Computed values

With ωB97X-D3(BJ), we obtain for the gas-phase oxidative addition RhCp(CO) + SiHCl3 → RhH(SiCl3)Cp(CO) a net atomic charge of Rh in the product from Hirshfeld population analysis of 0.24 e.